Simulation summary

According to DFT (PBEsol), rhombohedral ordered SnS₀.₂₅Te₀.₇₅ (space group No. 166) has a volume of 29.0 Å³/atom.

At the r2SCAN meta-GGA level, triclinic Cd₂Mg₃ZnSe₆ (space group No. 1) shows a volume of 26.5 Å³/atom.

According to MACE-MPA-0 (machine-learned potential), rhombohedral ScMnFeCo₃ (space group No. 160) has a volume of 13.3 Å³/atom.

At the GFN1-xTB (tight binding) level, tetragonal Si₅Ge (space group No. 119) shows a volume of 22.3 Å³/atom.

According to PET-OMat-S (machine-learned potential), BeHg4SSe4 (space group R3m) has a volume of 27.2 Å³/atom.

According to rev-vdW-DF2, Cd4ZnSe5 (space group I-4m2) has a volume of 28.2 Å³/atom.

According to DFT (PBEsol), orthorhombic ordered Hg₀.₂₅Mg₀.₇₅S₀.₅Se₀.₅ (space group No. 25) has a volume of 24.9 Å³/atom.

At the MS-PBEl level, orthorhombic Mo₂PtRh (space group No. 65) shows a volume of 14.7 Å³/atom.

At the HSE06 hybrid DFT level, tetragonal BaIn₂AgZn (space group No. 107) shows a volume of 26.5 Å³/atom.

At the PET-OMat-S (machine-learned potential) level, DyIrSi3 (space group I4mm) (-1% uniaxial strain along [100]) shows a volume of 17.2 Å³/atom.

At the DFT (PBEsol) level, orthorhombic ordered Mg₀.₂₅Cd₀.₇₅Te₀.₅S₀.₅ (space group No. 42) shows a volume of 28.7 Å³/atom.

At the LAK level, cubic Ag₃VTe₄ (space group No. 215) shows a volume of 35.8 Å³/atom.